Computed values

Tersoff (force field) run on (11-20)-oriented CSi3 surface in R3m, t_film = 10.0 Å finished: surface energy = 1.09 J/m²
PBE run on (11-20)-oriented NbZrCN surface in P3m1, t_film = 9.4 Å (remark: doubtful: it includes the strain energy of another functional's geometry) finished: surface energy = 3.08 J/m²
PBEsol run on (10-10)-oriented hexagonal Laves phase Cr2Ta surface, t_film = 12.6 Å (remark: doubtful) finished: surface energy = 3.53 J/m²
r2SCAN run on (11-20)-oriented WHfC surface in P3m1, t_film = 6.2 Å finished: surface energy = 3.20 J/m²
PBE run on (11-20)-oriented TaTiC2 surface in R-3m, t_film = 6.2 Å (remark: doubtful: it includes the strain energy of another functional's geometry) finished: surface energy = 3.57 J/m²
r2SCAN run on (11-20)-oriented C7Si surface in P3m1, t_film = 5.3 Å (remark: doubtful: it includes the strain energy of another functional's geometry) finished: surface energy = 0.54 J/m²
rSCAN run on MoNi in P4/mmm, (110) surface, 5.5 Å film (remark: doubtful: it includes the strain energy of another functional's geometry) finished: surface energy = 2.82 J/m²
PBEsol run on hcp Cu in P63/mmc, (11-20) surface, 7.7 Å film (remark: doubtful: it includes the strain energy of another functional's geometry) finished: surface energy = 2.12 J/m² [observed: Cu (Fm-3m): mean surface energy = 1.65 J/m² (solid-vapor)]
r2SCAN run on Al2CTe in R3m, (11-20) surface, 7.2 Å film (remark: doubtful: it includes the strain energy of another functional's geometry) finished: surface energy = 0.51 J/m²
PBE run on (110)-oriented B2 LaMg surface in Pm-3m, t_film = 11.2 Å finished: surface energy = 0.79 J/m²
PET-OMAD-S (machine-learned potential) run on (11-20)-oriented CuPt-ordered AlInP2 surface, t_film = 4.1 Å finished: surface energy = 0.69 J/m²
EAM (force field) run on (010)-oriented MoWTa surface in Cmmm, t_film = 20.3 Å finished: surface energy = 2.29 J/m²